First-principles data

PBE0-D3(BJ)/SMD//B3LYP-D4 run on the aqueous oxidation of the Si-H bond of Si(GeH3)3-H (a cluster model of SiGe) by H2O2, 3 further explicit waters, etchant at 1 mol/L, an alternative to the lowest path found, one-step oxidation (remark: this method missed its lab check) finished: Gibbs free energy of activation ΔG‡ at 25 °C for the greatest climb from the reactants or any previously reached minimum = 136.3 kJ mol⁻¹
LC-ωPBE-D3(BJ)/SMD//B3LYP-D4 run on HF2⁻-induced Si–O bond scission in Si(CH3)3–OSiH3 (low-k OSG cluster model) in aqueous solution, 3 additional explicit H₂O, etchant at 1 mol L⁻¹, alternative pathway (direct, no adduct) rather than the lowest found (remark: this method missed its lab check) finished: Gibbs free energy of activation ΔG‡ at 25 °C for the greatest climb from the reactants or any previously reached minimum = 95.9 kJ mol⁻¹
r2SCAN-D4/SMD//B3LYP-D4 run on aqueous acid attack by H3O⁺ on cluster-modeled InN (InCl2(H2O)-NH2) with hydrolytic In-N bond rupture, hydrolysis reaction, 3 additional explicit waters, etchant concentration 1 mol/L (remark: this method missed its lab check; the metal has fewer neighbors than in many solids, so may react far more easily than its film; the metal may hold too few waters; ωB97M-V's barriers on metals are below measured ones) finished: Gibbs free energy of activation ΔG‡ at 25 °C for the greatest climb from the reactants or any previously reached minimum = 60.0 kJ mol⁻¹, log10 of the Eyring rate constant per bond (s⁻¹) at 25 °C and 1 M etchant = 2.3
PBE0-D3(BJ)/SMD//B3LYP-D4 run on aqueous acid attack by H3O⁺ on cluster-modeled SiO2 (Si(OH)2F-OSiH3) with hydrolytic Si-O bond rupture, 2 additional explicit H₂O, etchant at 1 mol L⁻¹, alternative pathway (associative) rather than the lowest found (remark: this method missed its lab check; the vibrations don't confirm a saddle; probably too high, as the hydronium must stay beside the bond) finished: Gibbs free energy of activation ΔG‡ at 25 °C for the greatest climb from the reactants or any previously reached minimum = 81.8 kJ mol⁻¹